Compound; Space group; Case; Theory; Remark; Result
gaseous InClI; -; name: chloroiodoindium; ωB97X-D3(BJ); -; zero-point energy 0.039 eV
amorphous In-Zn oxide (In:Zn = 1:2); -; "O atom (neighbours Zn at 1.95 Å (which has 4 O), Zn at 2.00 Å (4 O), In at 2.20 Å (4 O), In at 2.23 Å (6 O); 3.61 Å from the defect) at an O vacancy (charge +1; the missing O was bonded to 2 In and 2 Zn; nearest metals In at 1.8 Å, Zn at 2.0 Å, In at 2.6 Å, Zn at 3.0 Å and Zn at 3.0 Å)"; r2SCAN; "not checked against measurements; a learned potential made the glass; this form is never the stable one in HSE06"; "isotropic ¹⁷O hyperfine coupling -35.3 MHz; principal ¹⁷O hyperfine value (smallest in size) -21.8 MHz; principal ¹⁷O hyperfine value (middle in size) -21.9 MHz; principal ¹⁷O hyperfine value (largest in size) -62.2 MHz"
Ti(OiPr)4 adsorbed on 4H-SiC(0001), with one OH on each top Si atom; -; coverage 0.56 per nm², intact; ωB97M-V//r²SCAN+rVV10; "not checked against measurements; an idealized termination"; adsorption energy (negative if bound) -1.25 eV
thermal ALD of TiSi2 on Si-terminated C54-TiSi2(111) from Ti(N(CH3)2)3Cp, then SiH3N(CH3)2; -; doses: 10 Pa for 2 s then 100 Pa for 10 s, with 5 s purges; a mean-field microkinetic model on r²SCAN+rVV10//rev-vdW-DF2 (worse than guessing on published processes); "this model missed its lab check; the model has no sink for the precursor's carbon, so any that stays limits growth; saturation is unsure, as dense layers rebuild the surface; no growth of TiSi2, with solid SiC favoured; that may be false, as this functional puts deposition too far uphill"; "net Si growth per cycle (200 °C) 0.00 atoms/nm²; net Ti growth per cycle (200 °C) 0.00 atoms/nm²; net Si growth per cycle (300 °C) 0.00 atoms/nm²; net Ti growth per cycle (300 °C) 0.00 atoms/nm²; net Si growth per cycle (400 °C) 0.00 atoms/nm²; net Ti growth per cycle (400 °C) 0.00 atoms/nm²"
Ni3Si; Pm-3m; Cl on Si's site; r2SCAN; not checked against measurements; "formation energy relative to that of Cl's most stable site (extreme Ni-rich limit, where a native defect costs no energy) 0.00 eV; formation energy relative to that of Cl's most stable site (extreme Si-rich limit, where a native defect costs no energy) 0.28 eV; formation energy relative to that of Cl's most stable site (chemical potentials midway between their two extremes) 0.00 eV"
wurtzite AlN with Mg on 8.33% of the cation sites and V on 4.17% of the cation sites; -; stress-free, one quasi-random Al42Mg4V2N48 cell; r²SCAN+rVV10; -; "effective coordination number of N 3.9; mean bond length of N 1.893 Å"
gas-phase dissociative ionization e⁻ + PH(OMe) → P(OMe) + H⁺ + 2 e⁻; -; -; PBE0-D3(BJ)//ωB97X-D3(BJ); not checked against measurements; thermochemical threshold energy at 0 K 16.68 eV
bond scission CH3OH(a) → CH2OH(a) + H(a) on Ru(0001) with an ethylbenzene adlayer of 1.3 molecules/nm²; -; 1.59 nm² cell, PhEt: ethylbenzene; optB88-vdW//rev-vdW-DF2; not checked against measurements; reaction energy (each species adsorbed separately) -0.15 eV
bare rutile TiO2(110); -; ordered monolayer of the thiol C12H26S (R-SH → RS* + H*, R = dodecyl, H* on a surface anion), 3.49 molecules per nm², 2 per cell; BEEF-vdW on rev-vdW-DF2 geometries; "not checked against measurements; sensitive to the slab's thickness; protons moved, so the layer isn't quite the equation's product"; reaction energy per molecule (from the uncoated surface and the gas, negative if favourable) -1.15 eV
1,3-cyclohexadiene adsorbed on bare Cu(111); -; coverage 1.14 per nm², intact; r²SCAN+rVV10; -; "shortest bond from adsorbate C to surface Cu 2.13 Å; largest change in C-C bond length on adsorption 0.065 Å"
tellurium-doped ZrO2, monoclinic P21/c polymorph, 6.25% cation-site doping; -; stress-free, one quasi-random Zr30Te2O64 cell; HSE06; not checked against measurements; calculated band gap (counting any defect levels) 4.39 eV
clean TiN(100); -; "reaction Ru(dmbd)(CO)3 → Ru(CO)3* + dmbd* (Ru(dmbd)(CO)3 = tricarbonyl(2,3-dimethylbutadiene)ruthenium) at a full inhibitor layer of butylphosphonic acid (bound by BuPO3H2 → PC4H10O3* + ½ H2; 5.6 per nm²), less one molecule per cell,, 1.78 nm² cell"; optB88-vdW//r²SCAN+rVV10; "not checked against measurements; a surface atom is drawn up, over an unknown barrier; its electronic state is in doubt; the top may be a constrained point on the way into the layer"; "transition-state energy (relative to the separated reactants) 7.37 eV; shift of the transition-state energy by the inhibitor (inhibited less uninhibited surface, each at its best site) 8.29 eV"